Computed values

compound, space group, system, method, remark, formation energy [eV]
In₄Ga₂PAs₅, No. 6, "neutral indium on the gallium site (In_Ga) (site 1 of 2), 24-atom cell, chemical potentials of the pure elements", PBEsol, -, 0.2
InAl₇P₆As₂, No. 8, "neutral indium on the aluminum site (In_Al) (site 2 of 7), 32-atom cell, chemical potentials of the pure elements", HSE06, -, 0.8
CaTi₂Ga₄, No. 139, "neutral titanium vacancy (V_Ti), 28-atom cell, chemical potentials of the pure elements", r²SCAN, -, 1.8
MnPt₄PdAs, No. 123, "neutral platinum on the palladium site (Pt_Pd), 28-atom cell, chemical potentials of the pure elements", PBEsol, -, 0.0
InGa₃AlP₅, No. 1, "neutral aluminum on the gallium site (Al_Ga) (site 2 of 3), 40-atom cell, chemical potentials of the pure elements", r²SCAN, -, -0.4
Ti₂Co₃Al₃, No. 99, "neutral aluminum vacancy (V_Al) (12-fold site), 32-atom cell, chemical potentials of the pure elements", HSE06, doubtful: it includes the strain energy of another functional's geometry, 2.2
CuGeAsTe, No. 160, "neutral interstitial arsenic (Asᵢ), 28-atom cell, chemical potentials of the pure elements", HSE06, doubtful: it includes the strain energy of another functional's geometry, 2.2
MgZrPd₂, No. 123, "neutral palladium vacancy (V_Pd), 32-atom cell, chemical potentials of the pure elements", r²SCAN, -, 1.9
CoNiGe, No. 26, "neutral nickel on the germanium site (Ni_Ge) (next to 3 Co and 7 Ni), 24-atom cell, chemical potentials of the pure elements", r²SCAN, doubtful, 0.4
YIrZn, No. 63, "neutral iridium vacancy (V_Ir), 36-atom cell, chemical potentials of the pure elements", PBEsol, -, 1.6
In₃Ga₃As₄Sb₂, No. 25, "neutral indium vacancy (V_In) (site 2 of 3), 24-atom cell, chemical potentials of the pure elements", r²SCAN, -, 2.5
YAuAgAl, No. 216, "neutral gold on the aluminum site (Au_Al), 32-atom cell, chemical potentials of the pure elements", PET-OMAD-S (machine-learned potential), -, 0.0